DFT results

Q: What does r2SCAN+rVV10//rev-vdW-DF2 give for the reaction CCCCC* → CCC* + C2* on Si-terminated IrSi(011) (axes b < a < c) (remark: the same calculation in rev-vdW-DF2 missed its lab check)?
A: The activation barrier from the adsorbed reactant is 1.54 eV.

Task: estimate the r2SCAN+rVV10//rev-vdW-DF2 result for the bond scission of adsorbed CH$_3$CO that gives CH$_2$CO* and H* on tungsten (110) (remark: the same calculation in rev-vdW-DF2 missed its lab check).
Answer: activation barrier from the adsorbed reactant 0.39 eV

Task: estimate the optB88-vdW//rev-vdW-DF2 result for the reaction Mo(C6H6)2* → Mo(cyclo[CCHCHCHCHCH])(C6H6)* + H* on Mo(110) precovered with 11.4 H per nm² (1.75 nm² cell) (remark: the same calculation in rev-vdW-DF2 missed its lab check on clean surfaces' barriers; the barrier may be too high, as the path starts above the reactants' lowest state).
Answer: activation barrier from the adsorbed reactant 0.70 eV and energy of the transition state less that on the clean surface, both relative to the gas 0.35 eV

Q: What does rev-vdW-DF2 give for SiH$_2$Br_ads → SiH$_2$_ads + Br_ads on silicon-terminated tetragonal MoSi$_2$(112) (remark: this method missed its lab check)?
A: The activation barrier from the adsorbed reactant is 0.46 eV.

Task: estimate the optB88-vdW//rev-vdW-DF2 result for the reaction Al(N(CH3)2)2(iPr-amd)* → Al(N(CH3)2)2* + iPr-amd* on Al/Ni-terminated NiAl(110) (iPr-amd: N,N'-diisopropylacetamidinate) (remark: the same calculation in rev-vdW-DF2 missed its lab check; the barrier may be too low, as DFT didn't follow the whole path).
Answer: activation barrier from the adsorbed reactant 0.63 eV and energy of the transition state relative to the gas-phase reactant -1.53 eV

Task: estimate the RPBE//rev-vdW-DF2 result for the reaction AlH(CH3)2* → AlH(CH3)* + CH3* on Al-terminated θ-CuAl2(001) precovered with 6.8 CH3 per nm² (1.46 nm² cell) (remark: the surface itself rearranges; the layer rearranges into a higher form than its reference, and a lower one may exist; the saddle has no imaginary mode on a rigid slab; the reactant is unbound in this method, so this means little).
Answer: activation barrier from the adsorbed reactant 0.63 eV

Q: What does optB88-vdW//rev-vdW-DF2 give for the bond scission of adsorbed C$_2$H$_2$ that gives CHC* and H* on ruthenium (10-15) (remark: the same calculation in rev-vdW-DF2 missed its lab check)?
A: The activation barrier from the adsorbed reactant is 0.16 eV and the energy of the transition state relative to the gas-phase reactant is -2.93 eV.

Task: estimate the optB88-vdW//rev-vdW-DF2 result for the reaction Ti(CH3CH(CH3)O)3(NH)* → Ti(CH3CH(CH3)O)3* + NH* on N/Ti-terminated TiN(100) (remark: the same calculation in rev-vdW-DF2 missed its lab check).
Answer: activation barrier from the adsorbed reactant 2.25 eV

Q: What does r2SCAN+rVV10//rev-vdW-DF2 give for decomposition of adsorbed Al(CH$_2$CHCH$_2$)(C$_2$H$_5$)$_2$ to adsorbed Al(C$_2$H$_5$)$_2$ and adsorbed CH$_2$CHCH$_2$ on Al/Ir-terminated IrAl(110) (remark: the same calculation in rev-vdW-DF2 missed its lab check)?
A: The activation barrier from the adsorbed reactant is 0.40 eV and the energy of the transition state relative to the gas-phase reactant is -2.99 eV.

Task: estimate the optB88-vdW//rev-vdW-DF2 result for the reaction (Cp)* → CHCHCHCHCH* on Si-terminated C49-TiSi2(021) (axes a < c < b) (remark: the same calculation in rev-vdW-DF2 missed its lab check).
Answer: activation barrier from the adsorbed reactant 0.97 eV

Task: estimate the RPBE//rev-vdW-DF2 result for CH$_3$C(C)CH$_2$* → CH$_2$C(C)CH$_2$* + H* on the Al-terminated Al$_3$Ta(110) surface.
Answer: activation barrier from the adsorbed reactant 1.34 eV

Q: What does optB88-vdW//rev-vdW-DF2 give for the breakdown of the acetylacetonate complex Al(CH$_3$CH(CH$_2$)CH$_3$)2(acac) into Al(CH$_3$CH(CH$_2$)CH$_3$)(acac) and CH$_3$CH(CH$_2$)CH$_3$ (all adsorbed) on the aluminum/cobalt-terminated (110) face of CoAl (acac: acetylacetonate) (remark: the same calculation in rev-vdW-DF2 missed its lab check; the program warned about an electronic state; an earlier saddle may be higher)?
A: The activation barrier from the adsorbed reactant is 0.81 eV and the energy of the transition state relative to the gas-phase reactant is -1.27 eV.

Task: estimate the optB88-vdW//rev-vdW-DF2 result for the bond scission of adsorbed Co(CH$_2$CHCH$_2$) that gives Co(CH$_2$CHCH)* and H* on cobalt (0001) (remark: the same calculation in rev-vdW-DF2 missed its lab check).
Answer: activation barrier from the adsorbed reactant 0.66 eV

Task: estimate the optB88-vdW//rev-vdW-DF2 result for the reaction CH* → C* + H* on Al-terminated RuAl(100) (remark: the same calculation in rev-vdW-DF2 missed its lab check; the barrier may be too low, as DFT didn't follow the whole path).
Answer: activation barrier from the adsorbed reactant 1.48 eV

Task: estimate the r2SCAN+rVV10//rev-vdW-DF2 result for Me-amd* + SiH$_2$* formation from SiH$_2$N(C(CH$_3$)(NCH$_3$))(CH$_3$)* on (110)-oriented, Ru/Si-terminated RuSi in its CsCl-type phase (Me-amd: N,N'-dimethylacetamidinate) (remark: the same calculation in rev-vdW-DF2 missed its lab check).
Answer: activation barrier from the adsorbed reactant 0.68 eV

Task: estimate the r2SCAN+rVV10//rev-vdW-DF2 result for the reaction NiCp2* → Ni(cyclo[CCHCHCHCH])(Cp)* + H* on Ni/Si-terminated NiSi(111) precovered with 1.9 (Cp) per nm² (1.54 nm² cell) (remark: the same calculation in rev-vdW-DF2 missed its lab check on clean surfaces' barriers).
Answer: activation barrier from the adsorbed reactant 0.84 eV and energy of the transition state less that on the clean surface, both relative to the gas 0.40 eV

Task: estimate the optB88-vdW//rev-vdW-DF2 result for the reaction cyclo[CH(SiH2)CHCHCHCH]* → (Cp)* + SiH2* on Si-terminated PtSi(011) (axes b < a < c) (remark: the same calculation in rev-vdW-DF2 missed its lab check; a much lower path may exist).
Answer: activation barrier from the adsorbed reactant 1.17 eV

Task: estimate the RPBE//rev-vdW-DF2 result for the reaction CH2C(O)CHC(CH2)O* → CH2CCHC(CH2)O* + O* on Sc/Si-terminated ScSi(010) (axes c < a < b).
Answer: activation barrier from the adsorbed reactant 1.86 eV

Q: What does rev-vdW-DF2 give for AlClI* dissociation to AlI* + Cl* on the Al$_3$Sc(111) surface exposing both Al and Sc (remark: this method missed its lab check)?
A: The activation barrier from the adsorbed reactant is 0.22 eV.

Q: What does rev-vdW-DF2 give for the surface reaction Ta(NH)F$_2$(a) → TaNF$_2$(a) + H(a) on the N termination of ε-TaN(10-11) (remark: this method missed its lab check)?
A: The activation barrier from the adsorbed reactant is 0.86 eV.

Task: estimate the RPBE//rev-vdW-DF2 result for the reaction SiHN(C(CH3)(NCH3))(CH3)* → SiN(C(CH3)(NCH3))(CH3)* + H* on Ir(111).
Answer: activation barrier from the adsorbed reactant 1.11 eV

Task: estimate the r2SCAN+rVV10//rev-vdW-DF2 result for the reaction Rh(acac)(CO)2* → Rh(CH3C(O)CHC(CH2)O)(CO)2* + H* on Rh(111) precovered with 10.2 H per nm² (1.57 nm² cell, acac: acetylacetonate) (remark: the same calculation in rev-vdW-DF2 missed its lab check on clean surfaces' barriers; the slab's lower magnetic state isn't used).
Answer: activation barrier from the adsorbed reactant 0.35 eV, energy of the transition state relative to the gas-phase reactant -3.17 eV and energy of the transition state less that on the clean surface, both relative to the gas 0.45 eV

Q: What does r2SCAN+rVV10//rev-vdW-DF2 give for MoCl$_5$* → MoCl$_4$* + Cl* on the Si-terminated Mo$_5$Si$_3$(110) surface (remark: the same calculation in rev-vdW-DF2 missed its lab check; it probably has a faster way to split)?
A: The activation barrier from the adsorbed reactant is 0.13 eV and the energy of the transition state relative to the gas-phase reactant is -3.99 eV.

Task: estimate the RPBE//rev-vdW-DF2 result for the reaction SiH3N(CH3)2* → N(CH3)2* + SiH3* on Si-terminated tetragonal WSi2(112).
Answer: activation barrier from the adsorbed reactant 0.63 eV and energy of the transition state relative to the gas-phase reactant 0.39 eV

Task: estimate the optB88-vdW//rev-vdW-DF2 result for CH$_3$O* dissociation to CH$_3$* + O* on the Ti$_5$Si$_3$(0001) surface exposing both Si and Ti (remark: the same calculation in rev-vdW-DF2 missed its lab check; the program warned about an electronic state).
Answer: activation barrier from the adsorbed reactant 0.90 eV

Task: estimate the rev-vdW-DF2 result for the SiCl2CH2CHCH2* → SiClCH2CHCH2* + Cl* step on the Ni-terminated δ-Ni2Si(100) slab (axes b < a < c) (remark: this method missed its lab check).
Answer: activation barrier from the adsorbed reactant 0.29 eV

Task: estimate the rev-vdW-DF2 result for the TiSi(210) surface reaction CH$_3$CHC* → CH$_2$CHC* + H* (Si-terminated slab, cell edges b < c < a) (remark: this method missed its lab check).
Answer: activation barrier from the adsorbed reactant 0.47 eV

Task: estimate the RPBE//rev-vdW-DF2 result for the breakup of the adsorbed rhodium complex Rh(cyclo[CCHCHCHCH])(CO)$_2$ into surface-bound Rh(CO)$_2$ and cyclo[CCHCHCHCH] fragments on RhAl(110) terminated by aluminum and rhodium (remark: the barrier may be too low, as DFT didn't follow the whole path).
Answer: activation barrier from the adsorbed reactant 0.78 eV

Q: What does RPBE//rev-vdW-DF2 give for dissociation of adsorbed CHNH$_2$ into adsorbed CHNH and an adsorbed H atom on Si-terminated MnP-type RhSi(011) (axes b < a < c) (remark: the barrier may be too low, as DFT didn't follow the whole path)?
A: The activation barrier from the adsorbed reactant is 0.76 eV.

Q: What does RPBE//rev-vdW-DF2 give for the reaction SiHBr2* → SiBr2* + H* on Si-terminated NbSi2(10-12)?
A: The activation barrier from the adsorbed reactant is 0.30 eV.

Q: What does r2SCAN+rVV10//rev-vdW-DF2 give for the reaction Al(CH3CH(CH2)CH3)I2* → Al(CH3CH(CH2)CH3)I* + I* on Al-terminated Al3Ti(110) (remark: the same calculation in rev-vdW-DF2 missed its lab check; an adsorbate has partly split)?
A: The activation barrier from the adsorbed reactant is 0.06 eV.